Computed values

crystal  system  theory  remark  result
reaction ScI* + H* → Sc* + HI* on Sc/Si-terminated ScSi(010) (axes c < a < b)  -  harmonic transition-state theory on rev-vdW-DF2  this method missed its lab check on barriers; a lower minimum lies just before the saddle; the saddle is mainly another motion than the bond's breaking  log10 of the forward rate constant in s⁻¹ at 200 °C, per site at unit coverages -15.9; log10 of the forward rate constant in s⁻¹ at 300 °C, per site at unit coverages -10.7; log10 of the forward rate constant in s⁻¹ at 400 °C, per site at unit coverages -7.1
elementary step PH₃* → PH₂* + H* at the Co/Si-terminated (110) surface of CoSi₂  -  harmonic transition-state theory on rev-vdW-DF2  this method missed its lab check on barriers  log10 of the forward rate coefficient in s⁻¹ at 200 °C 4.4; log10 of the forward rate coefficient in s⁻¹ at 300 °C 5.8; log10 of the forward rate coefficient in s⁻¹ at 400 °C 6.8; log10 of the site-normalized backward rate constant in s⁻¹ at unit coverages, 300 °C 5.6; log10 of the fraction of gas-phase collisions with the surface that lead to reaction at 300 °C 0.0
reaction IrCp(CO)2* → IrCp(CO)* + CO* on Ir(111) precovered with 5.6 CO per nm²  1.61 nm² cell  harmonic transition-state theory on RPBE//rev-vdW-DF2  an adsorbate's ring lies on the surface, and has nearly left its metal; may be too fast, as any rise to the separated fragments isn't counted; the reactant is unbound in this method, so this means little  log10 of the forward rate coefficient in s⁻¹ at 200 °C 9.9; log10 of the forward rate coefficient in s⁻¹ at 300 °C 10.4; log10 of the forward rate coefficient in s⁻¹ at 400 °C 10.7
dissociation of adsorbed H₂ into 2 adsorbed H on Ru(101̄5) precovered with 2.4 N,N'-dimethylacetamidinate per nm²  1.69 nm² cell, Me-amd: N,N'-dimethylacetamidinate  harmonic transition-state theory on rev-vdW-DF2  this method missed its lab check on clean surfaces' barriers; an adsorbed state may be short-lived; it may split as it lands  log10 of the forward rate coefficient in s⁻¹ at 200 °C 10.2; log10 of the forward rate coefficient in s⁻¹ at 300 °C 10.7; log10 of the forward rate coefficient in s⁻¹ at 400 °C 11.0
the reaction SiH2Cl2* → SiHCl2* + H* on Si-terminated Mo3Si(110) precovered with 7.4 Br per nm²  1.35 nm² cell  harmonic transition-state theory on r2SCAN+rVV10//rev-vdW-DF2  the same calculation in rev-vdW-DF2 missed its lab check on clean surfaces' barriers; the saddle has no imaginary mode on a rigid slab; the layer rearranges into a higher form than its reference, and a lower one may exist  log10 of the forward rate coefficient in s⁻¹ at 200 °C 0.0; log10 of the forward rate coefficient in s⁻¹ at 300 °C 2.0; log10 of the forward rate coefficient in s⁻¹ at 400 °C 3.4; log10(reaction probability per collision from the gas) at 300 °C, site blocking by the layer ignored -11.3
the reaction Mo(cyclo[CCHCHCHCH])* → Mo* + cyclo[CCHCHCHCH]* on Mo(110)  -  harmonic transition-state theory on r2SCAN+rVV10//rev-vdW-DF2  the same calculation in rev-vdW-DF2 missed its lab check on barriers; an adsorbate's ring lies on the surface, and has nearly left its metal; the saddle has no imaginary mode on a rigid slab  log10 of the forward rate coefficient in s⁻¹ at 200 °C 10.6; log10 of the forward rate coefficient in s⁻¹ at 300 °C 10.9; log10 of the forward rate coefficient in s⁻¹ at 400 °C 11.1
breakdown of Zn(C₂H₅)F already adsorbed on platinum (111) into ZnF* and C₂H₅*  -  harmonic transition-state theory on optB88-vdW//rev-vdW-DF2  the same calculation in rev-vdW-DF2 missed its lab check on barriers; the saddle is mainly another motion than the bond's breaking  log10 of the forward rate coefficient in s⁻¹ at 200 °C 10.8; log10 of the forward rate coefficient in s⁻¹ at 300 °C 11.1; log10 of the forward rate coefficient in s⁻¹ at 400 °C 11.4; log10 of the site-normalized backward rate constant in s⁻¹ at unit coverages, 300 °C 1.2; log10 of the fraction of gas-phase collisions with the surface that lead to reaction at 300 °C 0.0
elementary step *TiCl₄ → *TiCl₃ + *Cl on Si-terminated C54-TiSi₂(111) in the presence of 8.8 preadsorbed CH₃ per nm²  1.36 nm² cell  harmonic transition-state theory on r2SCAN+rVV10//rev-vdW-DF2  the same calculation in rev-vdW-DF2 missed its lab check on clean surfaces' barriers; the surface itself rearranges; an adsorbed state may be short-lived; may include a further rebuilding of the surface; may be too fast, as any rise to the separated fragments isn't counted  log10 of the forward rate coefficient in s⁻¹ at 200 °C -3.0; log10 of the forward rate coefficient in s⁻¹ at 300 °C -0.3; log10 of the forward rate coefficient in s⁻¹ at 400 °C 1.5
the reaction Rh(cyclo[CCH2CH2CHCHCH2CH2CH])(acac)* → Rh(acac)* + cyclo[CCH2CH2CHCHCH2CH2CH]* on Rh(100)  acac: acetylacetonate  harmonic transition-state theory on RPBE//rev-vdW-DF2  a much lower path may exist; DFT didn't follow the whole path  log10 of the forward rate coefficient in s⁻¹ at 200 °C -2.4; log10 of the forward rate coefficient in s⁻¹ at 300 °C 0.4; log10 of the forward rate coefficient in s⁻¹ at 400 °C 2.5; log10 of the site-normalized backward rate constant in s⁻¹ at unit coverages, 300 °C 3.1
reaction AlH3(N(CH3)3)* → AlH3* + N(CH3)3* on Al-terminated θ-CuAl2(001) precovered with 0.5 iPr-amd per nm²  1.83 nm² cell, iPr-amd: N,N'-diisopropylacetamidinate  harmonic transition-state theory on r2SCAN+rVV10//rev-vdW-DF2  the same calculation in rev-vdW-DF2 missed its lab check on clean surfaces' barriers; only an estimate, as no saddle converged; may be too fast, as any rise to the separated fragments isn't counted  log10 of the forward rate coefficient in s⁻¹ at 200 °C 4.9; log10 of the forward rate coefficient in s⁻¹ at 300 °C 6.4; log10 of the forward rate coefficient in s⁻¹ at 400 °C 7.5; log10(reaction probability per collision from the gas) at 300 °C, site blocking by the layer ignored 0.0
the reaction RuF5* + Al* → RuF4* + AlF* on Al/Ru-terminated RuAl(110)  -  harmonic transition-state theory on r2SCAN+rVV10//rev-vdW-DF2  the same calculation in rev-vdW-DF2 missed its lab check on barriers; the slab's lower magnetic state isn't used  log10 of the forward rate constant in s⁻¹ at 200 °C, per site at unit coverages 12.6; log10 of the forward rate constant in s⁻¹ at 300 °C, per site at unit coverages 12.6; log10 of the forward rate constant in s⁻¹ at 400 °C, per site at unit coverages 12.7
reaction Ir(CH₂CHCH₂)* → Ir(CH₂CHCH)* + H* on Si-terminated IrSi(011) (axes b < a < c) precovered with 2.5 Cl per nm²  1.57 nm² cell  harmonic transition-state theory on RPBE//rev-vdW-DF2  the barrier may be too low, as DFT didn't follow the whole path  log10 of the forward rate coefficient in s⁻¹ at 200 °C -4.9; log10 of the forward rate coefficient in s⁻¹ at 300 °C -1.7; log10 of the forward rate coefficient in s⁻¹ at 400 °C 0.7; log10 of the site-normalized backward rate constant in s⁻¹ at unit coverages, 300 °C 5.6
reaction Si2H6* → 2 SiH3* on Ni/Si-terminated NiSi(111) precovered with 1.9 (Cp) per nm²  1.54 nm² cell  harmonic transition-state theory on r2SCAN+rVV10//rev-vdW-DF2  the same calculation in rev-vdW-DF2 missed its lab check on clean surfaces' barriers; only an estimate, as no saddle converged  log10 of the forward rate coefficient in s⁻¹ at 200 °C 6.8; log10 of the forward rate coefficient in s⁻¹ at 300 °C 7.4; log10 of the forward rate coefficient in s⁻¹ at 400 °C 7.8; log10 of the site-normalized backward rate constant in s⁻¹ at unit coverages, 300 °C -6.1; log10(reaction probability per collision from the gas) at 300 °C, site blocking by the layer ignored -3.8
splitting of surface-bound NO into adsorbed nitrogen and oxygen atoms on Si/Ti-terminated Ti₅Si₃(0001)  -  harmonic transition-state theory on r2SCAN+rVV10//rev-vdW-DF2  the same calculation in rev-vdW-DF2 missed its lab check on barriers; run without spin, with rev-vdW-DF2's change with spin added; the program warned about an electronic state  log10 of the forward rate coefficient in s⁻¹ at 200 °C 10.8; log10 of the forward rate coefficient in s⁻¹ at 300 °C 11.2; log10 of the forward rate coefficient in s⁻¹ at 400 °C 11.4
reaction Hf(N(CH3)2)2(NH2)(Cp)* → Hf(HN(CH3)2)(N(CH3)2)Cp(NH)* on Hf/N-terminated HfN(100)  -  harmonic transition-state theory on optB88-vdW//rev-vdW-DF2  the same calculation in rev-vdW-DF2 missed its lab check on barriers; a much lower path may exist  log10 of the forward rate coefficient in s⁻¹ at 200 °C -4.2; log10 of the forward rate coefficient in s⁻¹ at 300 °C -1.1; log10 of the forward rate coefficient in s⁻¹ at 400 °C 1.1; base-10 logarithm of the reverse reaction rate constant in s⁻¹ at 300 °C 5.9
the reaction Cu(Cp)* + H* → Cu* + CpH* on Al/Cu-terminated η2-CuAl(001) (axes b < c < a)  -  harmonic transition-state theory on optB88-vdW//rev-vdW-DF2  the same calculation in rev-vdW-DF2 missed its lab check on barriers; the saddle is only one stage's, and another may be higher; DFT didn't follow the whole path  log10 of the forward rate constant in s⁻¹ at 200 °C, per site at unit coverages -1.9; log10 of the forward rate constant in s⁻¹ at 300 °C, per site at unit coverages 0.3; log10 of the forward rate constant in s⁻¹ at 400 °C, per site at unit coverages 1.9; log10 of the site-normalized backward rate constant in s⁻¹ at unit coverages, 300 °C 1.1